Computed values

DFT-LDA predicts that a neutral silicon-site vacancy (v_Si) in Ga2V5Si (Fmmm) (32-atom cell) has a D(E) averaged from about 0.4 eV below to about 0.4 eV above E_F of 0.749 states/eV per atom.
HSE06+D3(BJ) gives AlSCl (P21/m) a theoretical largest gap near E_F of 4.954 eV and a theoretical energy separation between the highest filled and lowest empty states of 4.954 eV.
HISS gives AlTaB (100) (Cmcm) (6.6 Å film) a theoretical electronic band gap of 0.0 eV.
PET-OMAD-S (machine-learned potential) gives a neutral zirconium-site vacancy (V_Zr) (site 3 of 4) in ordered Hf0.375Zr0.5Ti0.125N (Cm) (48-atom cell, from the pure elements) a defect formation enthalpy ΔH_f of 3.3 eV.
HSE predicts that zinc substituting for indium (Zn_In) in InAg2Mg2 (P4/mbm) (1 in 6) (remark: doubtful: it includes the strain energy of another functional's geometry) has a substitution energy E_sub of 0.4 eV.
r²SCAN+D3(BJ) predicts that Y2Ge3N4O3 (100) (P-42_1m) (3.9 Å film) has a specific surface energy of 2.2 J/m2.
HSE gives RhKTe2 (10-10) (P-3m1) (14.1 Å film) an electron affinity of 3.5 eV.
r²SCAN gives BiAgSr (P6_3mc) (remark: doubtful: the gap is so narrow that the bands may be crossed or inverted) a theoretical direct band gap of 0.115 eV.
PET-MAD-S 1.6 (machine-learned potential) gives AlW2Ti2C3 (P-6m2) a formation energy from the elements of -0.5 eV per atom.
GFN1-xTB (tight binding) gives ordered Ga0.25Al0.75Sb0.25P0.25As0.5 (Amm2) a maximum zone-centre vibrational frequency of the computational cell of 387.0 cm^-1.
r²SCAN predicts that MAX-phase GaTi2N (10-10) (7.7 Å film) has a specific surface energy of 2.6 J/m2.
r²SCAN gives Sc4ZnC2Bi (11-20) (P-6m2) (6.7 Å film) a mean nearest-neighbour distance of 2.289 Å, a separation of the film's two opposite outermost atomic planes of 6.088 Å and a shortest nearest-neighbor distance of 2.103 Å.
GGA-PBEsol gives RuSr2LiO6 (I4/m) (remark: doubtful) an elastic stiffness c44 of 27.81 GPa, a ν_VRH of 0.332, an isotropic aggregate V_P of 5.210 km/s, a v_t (polycrystal) of 2.616 km/s and a θ_D^el of 385.0 K.
GGA-PBEsol predicts that NbTlNa2O4 (I-42m) has a formation energy from the elements of -2.0 eV per atom.
rVV10 predicts that a two-dimensional structure of Pd2GeO6 (C2/m) (3 layers) has a conduction-band effective mass of 1.02 mₑ.
r²SCAN predicts that ordered Ba0.5Sr0.5PdP (11-20) (P-3m1) (4.1 Å film) has an E_vac − E_F of 2.4 eV.
HSE gives a neutral niobium antisite on the titanium site (Nb_Ti) (site 3 of 3) in Ti3NbO8 (Pmm2) (24-atom cell) a D(E) averaged from about 0.4 eV below to about 0.4 eV above E_F of 0.289 states/eV per atom.
MACE-MPA-0 (machine-learned potential) gives NpLiNa3O5 (Cm) a G_Hill of 35.41 GPa, a modulus of elasticity (Hill average) of 86.04 GPa, a maximum zone-centre vibrational frequency of the computational cell of 645.6 cm^-1, an excess enthalpy over a mechanical mixture of I4/m Na4NpO5 and I4/m Li4NpO5 of 7.245 meV/atom, a ν_VRH of 0.215 and an isotropic aggregate V_P of 4.429 km/s.
AM05 gives Mn substituting for Sc in ScTe (P63/mmc) (1 in 16) (remark: doubtful: it includes the strain energy of another functional's geometry) a substitution energy E_sub of 2.5 eV.
r²SCAN+SOC predicts that W6Ta (001) (I4/mmm) (11.1 Å film) has a D(E) averaged from about 0.2 eV below to about 0.2 eV above E_F of 0.826 states/eV per atom.
HSE predicts that AlSiO3 (P-31m) has a conduction-band effective mass of 1.13 mₑ.
r²SCAN gives Y2Se3 (10-11) (R-3c) (5.9 Å film) a specific surface energy of 0.6 J/m2.
PET-MAD-S 1.6 (machine-learned potential) predicts that the (010) surface of TiRu3Al2 (Cmmm) (19.0 Å film) has a specific surface energy of 2.3 J/m2.
HSE gives a neutral Ba vacancy (site 1 of 2) in Ba2NH (R3m) (28-atom cell, from the pure elements) (remark: doubtful: it includes the strain energy of another functional's geometry) a defect formation enthalpy ΔH_f of 3.7 eV.
DFT-LDA gives the (101) surface of BaSr4Ca (P4/mmm) (13.3 Å film) (remark: doubtful: it includes the strain energy of another functional's geometry) a specific surface energy of 0.5 J/m2.
GGA-PBEsol predicts that a (001)-oriented slab of In2PdZr (about 10 Å thick (on the ordered crystal's own axes), with Tl for the outermost In) has an E_vac − E_F of 4.1 eV.
r²SCAN gives Pt8Fe (100) (I4/mmm) (8.3 Å film) a specific surface energy of 2.2 J/m2.
DFT-LDA gives a neutral bismuth-site vacancy (V_Bi) in Bi4Y5Te (I4/m) (30-atom cell) a D(E) averaged from about 0.4 eV below to about 0.4 eV above E_F of 0.368 states/eV per atom.
WC gives lead substituting for gallium (Pb_Ga) in Ga2Te5 (I4/m) (1 in 16) (remark: doubtful: it includes the strain energy of another functional's geometry) a substitution energy E_sub of 1.0 eV.
mTASK predicts that InSrBa (110) (F-43m) (5.8 Å film) has an E_vac − E_F of 2.0 eV.
HSE predicts that a neutral Cl vacancy in a sheet of LaH2Cl (72-atom cell, from the pure elements) (remark: doubtful: it includes the strain energy of another functional's geometry) has a defect formation enthalpy ΔH_f of 4.2 eV.
HISS predicts that In2TaTi3 (10-10) (P-3m1) (12.1 Å film) has a theoretical electronic band gap of 0.0 eV.